DFT results

Q: What does PBEsol+SOC give for EuPdRuGe2 (I-4m2)?
A: The maximum local spin moment is 6.440 μB and the magnitude of the largest atomic orbital magnetic moment is 0.389 μB.

Q: What does DFT-r2SCAN give for Cu5Au5Sn2 (P2) (at 7.5 GPa)?
A: The longest Sn–X distance (X = first-shell neighbor) is 2.916 Å and the dilatation ΔV/V is -4.862 %.

Q: What does RPA@r2SCAN give for OF2 (oxygen difluoride) (P42/mnm, #136)?
A: The energy relative to the Pnma phase is 718.6 meV per atom.

Task: estimate the DFT-HSE06 result for Ag2InAlS2TeSe (P1) (remark: doubtful: it includes the strain energy of another functional's geometry).
Answer: formation enthalpy -0.61 eV atom⁻¹

Task: estimate the DFT-PBEsol result for Nb6V7 (R-3m).
Answer: mean atomic volume 15.3 A^3/atom

Task: estimate the DFT-r2SCAN result for HfCuIr2Co2Al2 (P-4m2) (+3% biaxial strain in the (001) plane).
Answer: a-axis lattice constant 4.346 Å, c 5.834 Å, volumetric mass density 12.03 g/cm³, average distance from each atom to its closest neighbor 2.595 Å, shortest Ir–X distance (X in the first shell) 2.583 Å and longest Ir–X distance (X = first-shell neighbor) 3.073 Å

Q: What does DFT-PBEsol give for AgF2H (R-3m, #166)?
A: The static relative permittivity is 7.2.

Task: estimate the PET-OMat-S (machine-learned potential) result for MoAl2SbO8 (Cmmm) (remark: not the ground state).
Answer: incompressibility 203 GPa

Q: What does SevenNet-0 (machine-learned potential) give for Ag7Pt (C2/m, #12)?
A: The formation enthalpy is 0.01 eV atom⁻¹.

Q: What does DFT-r2SCAN give for SnTaMoS6 (P3m1, #156) (at 4.5 gigapascals)?
A: The average DOS within approximately ±0.2 eV of the Fermi level is 0.311 states/eV per atom.

Q: What does PET-OMAD-S (machine-learned potential) give for perovskite SrBiO3 (-1.5% biaxial strain parallel to (010))?
A: The E(ε) − E(0) is 3.971 meV per atom and the mean biaxial stress (tension positive) is -2.789 GPa.

Task: estimate the DFT (LDA) result for Zn4Se3 (R-3m, #166).
Answer: average DOS within approximately ±0.2 eV of the Fermi level 0.379 states/eV per atom

Q: What does rSCAN give for MnAl (Pm-3m) (+1% biaxial strain in the (110) plane)?
A: The total magnetic moment per atom is 1.60 μ_B/atom.

Q: What does DFT-PBEsol give for BeZn6Te7 (R3, #146) (remark: without LO-TO splitting)?
A: The highest-frequency Γ mode without LO–TO splitting is 435 1/cm.

Task: estimate the DFT-PBEsol result for Ba2OsP2 (I4/mmm, #139).
Answer: mean atomic volume 29.2 A^3/atom

Task: estimate the LAK result for SrAl2ZrO6 (R32, #155).
Answer: mean atomic volume 10.4 A^3/atom

Task: estimate the N12 result for YAgAl (Imm2).
Answer: average DOS within approximately ±0.2 eV of the Fermi level 0.612 states/eV per atom

Q: What does DFT (LDA) give for Ir7Sn (Fm-3m, #225)?
A: The average DOS within approximately ±0.2 eV of the Fermi level is 0.828 states/eV per atom, the G_H is 186.3 GPa, the Hill-averaged Young's modulus is 475.4 GPa, the C11 is 541.1 GPa, the C12 is 260.0 GPa and the C44 is 225.0 GPa.

Q: What does SevenNet-l3i5 (machine-learned potential) give for ScPd6Sb (P4/mmm, #123) (+1.2% biaxial strain parallel to (100))?
A: The mean atomic volume is 16.7 A^3/atom.

Task: estimate the DFT-HSE06 result for RhAl2 (Fm-3m, #225).
Answer: mean atomic volume 16.4 A^3/atom

Task: estimate the DFT-PBEsol result for UIr2Si2 (P4/nmm) (remark: not the ground state).
Answer: total magnetic moment per atom 0.21 μ_B/atom

Q: What does DFT-r2SCAN give for ReNiSn (P-43m, #215) (at 5 gigapascals) (remark: doubtful)?
A: The a-axis lattice constant is 5.803 Å, the volumetric mass density is 12.36 g/cm³, the average distance from each atom to its closest neighbor is 2.504 Å, the shortest Ni–X distance (X in the first shell) is 2.486 Å, the longest Ni–X distance (X = first-shell neighbor) is 2.540 Å and the dilatation ΔV/V is -2.990 %.

Q: What does PBEsol+DMFT give for 2H-copper(I) aluminate (ε_[11-20] = +0.8%, uniaxial)?
A: The maximum dynamically screened moment of a d shell in the paramagnetic state is 0.007 μB and the largest equal-time local magnetic moment of any d shell is 0.363 μB.

Q: What does DFT-PBEsol give for WRuCo4 (F-43m, #216)?
A: The average DOS within approximately ±0.2 eV of the Fermi level is 1.723 states/eV per atom, the DOS spin polarization near E_F is -39.01 % and the maximum local spin moment is 0.944 μB.

Q: What does mBEEF give for Hf2Ru2SiGe3 (Amm2, #38) (constrained to the Hf2Ni2SiGe3 lattice)?
A: The calculated bandgap is 0.00 eV.

Task: estimate the HLE17 result for C2P2O6Te2 (C2/c, #15) (at 6 gigapascals).
Answer: calculated lowest direct bandgap 2.172 eV

Task: estimate the PET-OMat-S (machine-learned potential) result for Na2CeN2 (P-3m1, #164).
Answer: minimum optical phonon frequency ω_min at the Γ point (imaginary modes negative) 138.2 1/cm

Task: estimate the rVV10 result for C7H7N5O2S (P-1, #2) (at 1.5 gigapascals).
Answer: minimum optical phonon frequency ω_min at the Γ point (imaginary modes negative) 47.78 1/cm

Task: estimate the DFT-HSE06 result for ZnPbTi4N2 (P-6m2, #187).
Answer: average DOS within approximately ±0.2 eV of the Fermi level 0.430 states/eV per atom

Task: estimate the DFT-r2SCAN result for AgInSe2 (silver indium diselenide) (Amm2, #38).
Answer: volumetric mass density 5.579 g/cm³, average distance from each atom to its closest neighbor 2.586 Å, a-axis lattice constant 8.667 Å, lattice constant b 8.590 Å and c 12.17 Å
Experiment gives AgInSe2 (chalcopyrite, I-42d) a density of 5.81 g/cm³ (X-ray).

Q: What does HSE12s give for Pu3Ge (P4mm, #99)?
A: The average DOS within approximately ±0.4 eV of the Fermi level is 0.617 states/eV per atom and the maximum local spin moment is 5.162 μB.

Q: What does DFT-r2SCAN give for Rb2LiCdF6 (Fm-3m) (+1% biaxial strain in the (001) plane, other dimensions held)?
A: The average DOS within approximately ±0.2 eV of the Fermi level is 0.739 states/eV per atom, the E(ε) − E(0) is 0.524 meV per atom and the mean biaxial stress (tension positive) is 1.028 GPa.